Calculated properties

r2SCAN + Boltzmann transport with electron-phonon scattering predicts that HgIn (R-3m) (remark: this method missed its lab check on Hall coefficients for a constant mean free path) has an initial slope dρ_H/dB of the ordinary Hall resistivity for B ∥ a at 295 K (negative if electron-like) of -0.879 ×10⁻¹⁰ m³/C, a 295 K low-field ordinary Hall coefficient (B along c, electrons negative, holes positive) of -0.436 ×10⁻¹⁰ m³/C, a 295 K ordinary Hall coeff. (low field, avg. over directions, − for electrons, + for holes) of -0.731 ×10⁻¹⁰ m³/C and a 295 K Hall mobility calculated from directional means (phonon scattering only) of 4.6 cm² V⁻¹ s⁻¹. scalar-relativistic MP2 gives a neutral He atom interacting with a neutral As atom in vacuum (lowest electronic state found, classical scattering by the repulsive part of the potential, by centre-of-mass energy) (remark: not checked against measurements) a σMT(E = 100 eV) of 1.37 Å², a σMT(E = 300 eV) of 0.659 Å², a σMT(E = 1000 eV) of 0.246 Å² and a σMT(E = 3000 eV) of 0.0892 Å². HSE06 hybrid DFT predicts that ZrNiSi (Pnma, No. 62) (r2SCAN structure, axes b < a < c) has a G/A (ballistic) across (001) of 0.0538 ×10¹⁵ S/m², a G/A (ballistic) across (100) of 0.0434 ×10¹⁵ S/m², a G/A (ballistic) across (010) of 0.0708 ×10¹⁵ S/m², a G/A (ballistic) across (110) of 0.0669 ×10¹⁵ S/m², a G/A (ballistic) across (101) of 0.0519 ×10¹⁵ S/m² and a G/A (ballistic) across (011) of 0.0687 ×10¹⁵ S/m². ωB97M-V/SMD//B3LYP-D4 with no outer waters predicts that the Zn(OH)4²⁻ ion in water solution (tetrahedral, singlet) has a smallest Zn–O(hydroxide) Wiberg bond index (WBI) of 0.18 and a highest Wiberg bond index (WBI) between Zn and a hydroxide ligand of 0.19. RPBE on r2SCAN geometries gives the Si recoil in SiC (P63mc, No. 186) (4H polytype, on one of the polytype's inequivalent sites, bonded to 4 C, 192-atom cell at 0 K, kicked about 3° off [10-10], 17° from pointing at a bonded neighbour, on a line that passes 0.5 Å from the C atom 1.8 Å ahead, one trajectory after a recoil of 24.8 eV) (remark: not checked against measurements) a stored energy E_stored of the displacement damage after structural relaxation of 5.96 eV. LDA on r2SCAN geometries predicts that slip by [0001] on (10-10) in CdS (P63mc) (between atomic planes 2.40 Å apart) (remark: not checked against measurements; a relaxation didn't converge; the crystal came apart on this path, so it's no barrier to slip) has an unstable stacking-fault energy, relaxed only along the normal of 1347 mJ/m². harmonic transition-state theory on rev-vdW-DF2 predicts that O2* dissociation to 2 O* on Rh(111) pre-covered with 4.0 Cl atoms/nm² (1.01 nm² cell) (remark: this method missed its lab check on clean surfaces' barriers; any barrier to entering the layer is left out) has a log10 γ (reaction probability per gas-phase collision with the surface, no blocking by the layer, 300 °C) of 0.0. DFT (PBEsol) predicts that Ca and Ti co-doped wurtzite GaN (16.7% and 16.7% of cation sites, respectively) ((0001) film at +2% biaxial strain, one quasi-random Ga32Ca8Ti8N48 cell) (remark: not checked against measurements) has an a of 3.366 Å and a c-axis length of 5.149 Å. transition-state theory on r2SCAN+rVV10 gives the reaction [C4H9O3P]H* + Ru(EtCp)2 → [C4H9O3P]Ru(EtCp)* + EtCpH (Ru(EtCp)2 = bis(ethylcyclopentadienyl)ruthenium) at a full inhibitor layer of butylphosphonic acid (bound by BuPO3H2 + OH* → PC4H10O3* + H2O; 4.7 per nm²), less one molecule per cell, on a-Ta2O5 slab with 4.7 surface OH per nm² (1.27 nm² cell, gas at 10 Pa) (remark: not checked against measurements; one patch of a glass that a learned potential made; the reference layer relaxed to a lower form; the separated products may be too high; the slab has a lower form; with estimated vibrations) an Arrhenius-form activation energy for release of the gaseous product from the surface at 250 °C of 1.45 eV, a log10 of the attempt frequency for desorption of the volatile product in s⁻¹ at 250 °C of 19.6 and a log10 k_des (k_des in s⁻¹) for the gaseous product at 250 °C of 5.7. r2SCAN+rVV10 gives the reaction O-H* + Si2Cl6 → O-Si(SiCl3)Cl2* + HCl (first ligand exchange; SiCl3 = trichlorosilyl) on amorphous InGaZnO4 with 6.9 OH per nm² (1.16 nm² cell) (remark: not checked against measurements; one patch of a glass that a learned potential made) a net reaction energy including product desorption, from separated reactants to separated products of -0.84 eV, an energy of reaction from isolated reactants to isolated products, at the best site identified of -1.08 eV, a product-complex energy relative to the separated reactants (products adsorbed, not yet desorbed) of -1.30 eV and an energy needed to release the adsorbed product into the gas phase of 0.46 eV. transition-state theory on r2SCAN+rVV10 predicts that the reaction O-H* + Hf(MeCp)2Me(OMe) → O-Hf(MeCp)2(OMe)* + CH4 (Hf(MeCp)2Me(OMe) = methoxo(methyl)bis(methylcyclopentadienyl)hafnium) at a full inhibitor layer of butylphosphonic acid (bound by BuPO3H2 + OH* → PC4H10O3* + H2O; 3.4 per nm²) on a-SiO2 slab with 4.1 surface OH per nm² (1.45 nm² cell, gas at 10 Pa) (remark: not checked against measurements; from a constrained structure, not a true saddle; one patch of a glass that a learned potential made; the final products' energy is unknown; the slab has a lower form; with estimated vibrations) has a log10 of the net rate per site in s⁻¹ at 150 °C, for this reaction in the absence of competing ones of -48.0, a log10 of the net rate per site in s⁻¹ at 250 °C, for this reaction in the absence of competing ones of -39.6 and a log10 of the net rate per site in s⁻¹ at 350 °C, for this reaction in the absence of competing ones of -33.8. optB88-vdW//rev-vdW-DF2 gives CH2NC adsorbate on Ni-terminated δ-Ni2Si(100) (lattice axes b < a < c) (remark: the same calculation in rev-vdW-DF2 missed its lab check) an E_form (ref. CH4(g), NH3(g), H2(g)) of 3.20 eV. r2SCAN meta-GGA predicts that Ti at the (10-11)[1-210] symmetric tilt grain boundary of hcp Ru (one solute atom per 0.66 nm²) (remark: this method missed its lab check) has a lowest segregation energy, referenced to a substitutional site in bulk Ru (negative values favour segregation) of -0.25 eV. r2SCAN+rVV10//rev-vdW-DF2 predicts that Al(CH3)BrCl* → Al(CH3)Br* + Cl* on the Al-terminated Al3Ta(110) surface (remark: this method puts whole depositions too far uphill) has a reaction energy relative to isolated adsorbed species, without coadsorbate interactions of 0.52 eV. r2SCAN meta-GGA gives Ti on Ru's site at the antiphase boundary on (112) in RuAl (Pm-3m) (with a shift of 1/2[11-1], after sliding sideways from the ideal structure) a Bader charge of Ti at the site nearest the fault plane of 1.27 e, a d_min(Ti–X) at the site nearest the fault plane, X = any neighboring atom of 2.446 Å, a net atomic charge of Ti from Bader analysis, far from the fault of 1.23 e, a distance between Ti and its closest neighboring atom, far from the fault of 2.709 Å and a relaxation volume Ω_rel in the bulk-like region distant from the fault of 5.0 Å3. harmonic transition-state theory on optB88-vdW//rev-vdW-DF2 predicts that the reaction CH2CHCH2* + O* → CH2CCH2* + OH* on the Ir(111) surface (remark: the same calculation in rev-vdW-DF2 missed its lab check on barriers) has a common logarithm of the rate constant of the forward reaction in s⁻¹ per site, at 200 °C and unit coverages of -1.8, a common logarithm of the rate constant of the forward reaction in s⁻¹ per site, at 300 °C and unit coverages of 0.8, a common logarithm of the rate constant of the forward reaction in s⁻¹ per site, at 400 °C and unit coverages of 2.5 and a log10 of the reverse rate constant in s⁻¹ at 300 °C, per site at unit coverages of 3.1. r2SCAN+rVV10 predicts that wurtzite GaN alloyed with Sc at 33.3% of the cation sites ((0001) film at 0% biaxial strain, one quasi-random Ga32Sc16N48 cell) has a Bader charge of Ga (average) of 1.64 e, a Bader charge of Sc (average) of 1.89 e and a Bader charge of N (average) of -1.73 e. ωB97X-D3(BJ) predicts that gaseous CH2FBr⁺ (doublet, cation of: bromofluoromethane) has a θ_H-C-H of 114 degrees. r2SCAN meta-GGA predicts that an O atom (bonded to 2 Ga and 1 Zn; 3.11 Å from the defect) at interstitial H (charge -1; as a hydroxyl; nearest metals Zn at 2.5 Å, Zn at 2.6 Å, In at 2.7 Å, Ga at 3.0 Å and Zn at 3.0 Å) in amorphous mixed oxide of indium, gallium and zinc in the atomic proportions 1:3:6 (remark: such values missed their lab check; a learned potential made the glass; it may ionize in a larger cell; metals trap two of the electrons, and in HSE06 such forms are almost never as stable as charge +1; includes a lasting rearrangement of the glass) has a ¹⁷O quadrupolar coupling constant C_Q of 5.59 MHz and an EFG tensor asymmetry of 0.12. DFT (PBEsol) gives vacancy-mediated Sn diffusion on the Al sublattice in 2H-AlN (path: the lowest for long-range travel within one plane, charge -2) (remark: not checked against measurements) a migration barrier of 2.50 eV. B2GP-PLYP-D3(BJ)//ωB97X-D3(BJ) gives the gas-phase dissociative electron attachment e⁻ + ZnMe(SH) → Zn(SH) + CH3⁻ (remark: not checked against measurements) a thermochemical threshold at 0 K of 3.10 eV. HISS gives Y on Hf's site near the interface of monoclinic HfO2(001) on amorphous SiO2 (0.9 Å into the monoclinic HfO2 from interface 2, at a site bonded to 7 O, Fermi level at the VBM of monoclinic HfO2, against hcp Y and hcp Hf) (remark: one site in one model; a hybrid's energy for a metal is a doubtful reference; not checked against measurements) a defect formation energy in charge state +1 of 0.41 eV, a defect formation energy in charge state 0 of 2.49 eV and a defect formation energy in charge state -1 of 4.52 eV. r2SCAN with semicore states predicts that an O atom (bonded to 2 In, 1 Ga and 1 Zn at 1.87 to 2.33 Å) in amorphous mixed oxide of indium, gallium and zinc in the atomic proportions 2:2:1 (defect-free, quenched sample 4) (remark: such values missed their lab check; a learned potential made the glass) has a ¹⁷O quadrupolar coupling constant C_Q of -2.54 MHz. ωB97M-V/SMD//B3LYP-D4 with no outer waters predicts that aqueous [Fe(C6H5O7)(OH)(H2O)2]⁻ (octahedral, sextet, ligand bound by 1 alcohol O and 2 carboxyl O, protonated at carboxyl O; ligand, in any protonation state: citrate) has a Wiberg bond order from Fe to the ligand's alcohol O of 0.42, a min. WBI, Fe–O(ligand carboxyl) of 0.22, a highest Fe–O(carboxyl) Wiberg bond order of 0.27, a Fe–OH Wiberg bond index of 0.54, a minimum Fe–water Wiberg bond order of 0.16 and a max. WBI(Fe–OH2) of 0.17.